First-principles data

According to PET-MAD-S 1.6 (machine-learned potential), orthorhombic Y$_{4}$GeBiSe$_{2}$ (Imma, No. 74) ((001) biaxial strain, ε = -1%) has an energy relative to the unstrained cell of 2.669 meV/atom and a mean in-plane stress, positive in tension of -1.688 GPa.
At the MACE-MPA-0 (machine-learned potential) level, Sc5RhPd4 (P4/mmm) (+2% biaxial strain in the (100) plane) shows an energy relative to the unstrained cell of 5.707 meV/atom and a mean in-plane stress, positive in tension of 2.559 GPa.
At the DFT-PBEsol level, orthorhombic ordered In$_{0.75}$Al$_{0.25}$P$_{0.5}$Sb$_{0.5}$ (Amm2, No. 38) (uniaxial ε_[100] = +2%, ε$_{⊥}$ = 0) shows an energy relative to the unstrained cell of 3.116 meV/atom and a uniaxial stress, positive in tension of 1.768 GPa.
According to mBEEF, tetragonal Mg$_{5}$PdIn$_{2}$ (I4/mmm, No. 139) ((001) plane strained biaxially by +1%, remaining dimensions unchanged) has an energy relative to the unstrained cell of 1.310 meV/atom and a mean in-plane stress, positive in tension of 1.295 GPa.
At the PET-OMat-S (machine-learned potential) level, GdVO4 (I41/amd) (+1.5% biaxial strain in the (100) plane, other dimensions held) shows an energy relative to the unstrained cell of 6.040 meV/atom and a mean in-plane stress, positive in tension of 4.365 GPa.
According to optB88-vdW, rhombohedral SiCl$_{3}$ (R-3, No. 148) ((0001) biaxial strain, ε = -0.8%) has an energy relative to the unstrained cell of 0.398 meV/atom and a mean in-plane stress, positive in tension of -0.314 GPa.
According to MACE-MPA-0 (machine-learned potential), rhombohedral Sr$_{3}$Ta$_{2}$O$_{8}$ (R-3m, No. 166) (-1% strain applied along the [1-100] axis) (remark: doubtful: the cells may differ in a second way, such as a distortion that only some of them made, so their differences needn't come from the stated change) has an energy relative to the unstrained cell of -1.086 meV/atom and a uniaxial stress, positive in tension of -1.257 GPa.
At the AM05 level, simple cubic silicon ((001) biaxial strain, ε = +0.75%) (remark: doubtful: the k-mesh, or the interpolation on it, may be too coarse) shows an energy relative to the unstrained cell of 1.973 meV/atom and a mean in-plane stress, positive in tension of 2.416 GPa.